First-principles data

[r2SCAN with HSE06 band edges] ScInF4 (C2/c), In monovacancy: ZPL energy for electron capture by the 0 charge state = 2.52 eV, E_rel (e⁻ capture at q = 0) = 1.29 eV, average phonon energy ⟨ħω⟩ for electron trapping at a defect of charge 0 = 38 meV, classical electron capture barrier ΔEb (initial charge 0) = 0.29 eV, peak photon energy emitted if electron capture by the 0 charge state is radiative = 1.23 eV, emission FWHM at room temperature for electron capture in charge state 0 = 0.66 eV
[r2SCAN with HSE06 band edges] Ra2In2O5 (Ima2), Ra vacancy: no. of unpaired electrons for defect charge -1 = 1, no. of unpaired electrons for defect charge -2 = 0.00
[r2SCAN with HSE06 band edges] AgCu2PS4 (Pmn21), Ag-on-Cu antisite, Δμ at the growth limit of lowest defect ΔHf (remark: further charges may be stable): defect formation energy with EF halfway between the VBM and CBM = 0.16 eV
[DFT-r2SCAN] Sr3Lu2O6 (I4/mmm), (103)-oriented surface, Sr termination above 2 O, from the bulk band edges: electron affinity χ = 0.12 eV
[r2SCAN+rVV10 with HSE06 band edges] Cs2LiScCl6 (R-3m), Cl interstitial, Δμ at the growth limit of lowest defect ΔHf: defect formation energy with EF halfway between the VBM and CBM = 2.01 eV
[r2SCAN with HSE06 band edges] Ca3Al2Si3O12 garnet, Al-on-Ca antisite, Δμ at the growth limit of lowest defect ΔHf: defect formation energy at the valence band maximum (q = +1) = -2.47 eV, defect formation energy at the valence band maximum (q = 0) = 3.61 eV, defect formation energy at the valence band maximum (q = -1) = 10.31 eV
[DFT-r2SCAN] Sr0.508Ba0.492O (Fm-3m), substitutionally disordered alloy: average Ba–O bond length = 2.73 Å, average Sr–O bond length = 2.63 Å
[DFT-HSE06] K3P6N11 (P4132), K interstitial: ε(+1/0) − Ev = 5.05 eV, Ec − ε(+1/0) = 0.34 eV
[r2SCAN+rVV10 with HSE06 band edges] HgTe (mercury(II) telluride) (P3221), Hg-on-Te antisite: ε(0/−2) − Ev = 0.76 eV, Ec − ε(0/−2) = 0.20 eV
[DFT-HSE06] LuCu2O4 (I41/a), (211)-oriented surface, O termination above LuO2, from the bulk band edges: electron affinity χ = 4.76 eV
[r2SCAN+U] Mg2VO3 (P-3m1), (10-12)-oriented surface, Mg2VO3 termination above Mg2VO3, from the bulk band edges: ionization potential (IP) = 2.20 eV
[DFT-r2SCAN] Mg2NiRh5B2 (P4/mbm), (210)-oriented surface, Rh2B2 termination above Rh: electron work function = 4.94 eV
[DFT-r2SCAN] Nb15MoO41 (C2), (10-1) surface, ending in O over Nb (out of NbO2), O, O (out of NbO), Nb (out of NbO), O, O (out of NbO), O, Nb (out of NbO), O, 2 O (out of NbO2) and Nb: electron work function = 6.30 eV
[DFT-r2SCAN] ZnCrN2 (Pna21), (010)-oriented surface, ZnCrN2 termination above ZnCrN2 and N: out-of-plane displacement of outer nitrogen atoms (positive away from the slab centre) = -0.07 Å, out-of-plane displacement of outer zinc atoms (positive away from the slab centre) = -0.21 Å, out-of-plane displacement of outer chromium atoms (positive away from the slab centre) = -0.06 Å
[DFT-HSE06] ordered Cu2Cd0.5Zn0.5SnS4 (P-42m), (102)-oriented surface, a half-occupied layer of S termination above Cu2ZnSnS2, from the bulk band edges: ionization potential (IP) = 5.92 eV
[DFT-r2SCAN] SrPd2Al5 (Immm), (103)-oriented surface, Pd termination above 2 Al: electron work function = 3.90 eV